According to HSE06+D3(BJ), triclinic C₁₇H₁₅NO₄ [P1] has a calculated electronic band gap of 3.52 eV.
At the DFT (PBEsol) level, YBiO3 [P-3m1] shows a CBM effective mass of 0.56 mₑ.
According to MS2, tetragonal Pt₃AgZn₂ [P4/mmm] (remark: doubtful: it includes the strain energy of another functional's geometry) has an E_form of -0.38 eV per atom.
According to HSE06 hybrid DFT, tetragonal Na₂TeCl₄Br₂ [I4/mmm] has an E_form of -1.01 eV per atom.
At the rSCAN level, β-molybdenum digermanide [I4/mmm] shows a calculated electronic band gap of 0.00 eV. Experimentally, MoGe2 (phase not stated) has a band gap of 0 eV (metallic, no gap).
At the GAM level, Ce2O2Cl5 [Cmmm] (remark: doubtful: it includes the strain energy of another functional's geometry) shows an E_form of -1.87 eV per atom.
At the EV93 level, orthorhombic ordered Mg₀.₂₅Cd₀.₂₅Zn₀.₅Te [Amm2] shows a calculated electronic band gap of 1.68 eV.
At the DFT (PBEsol) level, cubic KYHfTiO₆ [F4̄3m] shows an E_form of -3.01 eV per atom.
At the DD-RSH-CAM+SOC level, triclinic C₈H₆Br₄ [P1̄] shows a calculated electronic band gap of 5.65 eV.
At the rev-vdW-DF2 level, tetragonal ordered Cu₂Te₀.₅Se₂.₅ [I4/m] shows a near-Fermi-level density of states (DOS, window half-width ≈ 0.2 eV) of 0.514 states/eV per atom.
According to HSE06 hybrid DFT, a two-dimensional structure of CoCrS₂Br₂ (uniaxially strained by +2% along a shortest lattice vector, transverse dimensions unchanged) has a largest atomic spin magnetic moment of 2.816 μB.
At the MACE-MPA-0 (machine-learned potential) level, Ba2UCrO6 [P4/mmm] (P4/mmm order with 33% unlike pairs) shows an energy per atom referenced to the Fm3̄m atomic arrangement of 68.27 meV/atom.
According to HSE06 hybrid DFT, rhombohedral K₅AuP₂ [R3̄m] has a density ρ of 3.102 g/cm³, a mean nearest-neighbour (NN) spacing of 3.011 angstrom, an a-axis length of 5.627 angstrom, a cell parameter along the c axis of 26.61 angstrom and an average distance from the P site to the atoms in its nearest-neighbour shell of 2.399 angstrom.
According to PET-OMat-S+D3(BJ) (machine-learned potential), ZnO2 [Pa-3] (+2% uniaxial strain along [110]) has an E_strained − E_unstrained of 1.792 meV/atom and a uniaxial stress (+ tensile, − compressive) of 2.944 GPa.
According to EAM (force field), rhombohedral Ti₂Ta₅ [R3̄m] (uniaxial strain ∥ [112̄0]: +1%) has an E_strained − E_unstrained of 0.901 meV/atom and a uniaxial stress (+ tensile, − compressive) of 1.633 GPa.
According to HSE06 hybrid DFT, orthorhombic Cs₂PbTe₂ [Ibam] has an E_form of -0.90 eV per atom.
At the DFT (PBEsol) level, rhombohedral Ca₂TiBiO₆ [R3] shows a near-Fermi-level density of states (DOS, window half-width ≈ 0.2 eV) of 0.345 states/eV per atom.
At the PET-OMAD-S+D3(BJ) (machine-learned potential) level, cubic Lu₃ScSb₄ [Pm3̄m] (+3% axial strain along [111] at fixed cross-section) shows an E_strained − E_unstrained of 3.978 meV/atom and a uniaxial stress (+ tensile, − compressive) of 1.663 GPa.
At the rVV10 level, C14H24N2NiO15P4 [C2/c] (at 2 GPa) shows an a-axis length of 18.66 angstrom, a cell length b of 17.38 angstrom, a cell parameter along the c axis of 6.964 angstrom, a density ρ of 2.037 g/cm³, a mean nearest-neighbour (NN) spacing of 1.181 angstrom and a shortest O–neighbor distance in the first coordination shell of 0.999 angstrom.
At the HSE06 hybrid DFT level, monoclinic BaSeP₂O₈ [C2/m] (biaxial ε∥ = -3%, (001) plane) shows a calculated minimum direct energy gap of 4.264 eV, an E_strained − E_unstrained of 13.75 meV/atom and an average of the two in-plane principal stresses (tension taken as positive) of -5.016 GPa.
At the r2SCAN+rVV10 level, cubic Ag₃SbO₄ [P4̄3n] shows a calculated electronic band gap of 0.00 eV.
According to TPSS, cubic Cs₂LiFeCl₆ [Fm3̄m] (remark: not the ground state; doubtful) has a directionally averaged hole effective mass (harmonic mean) of 1.224 mₑ.
According to r2SCAN meta-GGA, HfFe4Zr [F-43m] has a magnetic moment of 1.21 μ_B/atom.
According to r2SCAN+D3(BJ), monoclinic C₅F₂BrI₂N [P2₁/c] (remark: without LO-TO splitting) has a highest-frequency Γ mode without LO–TO splitting of 1575 cm^-1.
According to HSE06 hybrid DFT, Co2NiPd [P4/nmm] (remark: doubtful: it includes the strain energy of another functional's geometry) has an E_form of -0.12 eV per atom.
According to PBEsol+DMFT, orthorhombic NbIrCo₂ [Amm2] has a largest screened d-shell local moment in the paramagnetic phase of 0.324 μB, a maximum short-time (τ = 0) d-shell moment of 1.724 μB and a quasiparticle mass enhancement of 1.492.
At the rVV10 level, Hf2TaNbS8 [P3m1] shows a C33 of 48.89 GPa, a C44 of 12.53 GPa and a νH of 0.235.
At the vdW-DF-C09 level, trigonal vanadium(IV) selenide (VSe₂) [P3̄m1] (ferromagnetic (0001) sheets with alternating magnetization) shows a near-Fermi-level density of states (DOS, window half-width ≈ 0.4 eV) of 0.645 states/eV per atom and a largest atomic spin magnetic moment of 0.520 μB.
At the MS-B86bl level, Hf2Se3 [R-3] (remark: doubtful: it includes the strain energy of another functional's geometry) shows an E_form of -1.21 eV per atom.
At the DFT (PBEsol) level, Co2Pt2NiAl5 [Amm2] (+2.4% uniaxial strain along [010], other dimensions held) (remark: doubtful) shows a largest atomic spin magnetic moment of 0.357 μB.
According to EAM (force field), monoclinic Ta₂Mo₉ [C2/m] has a softest optical mode frequency at q = 0 (negative if unstable) of 100.9 cm^-1.
According to r2SCAN meta-GGA, cubic ordered Zr₀.₂₅Ti₀.₇₅N [Pm3̄m] has a near-Fermi-level density of states (DOS, window half-width ≈ 0.2 eV) of 0.434 states/eV per atom.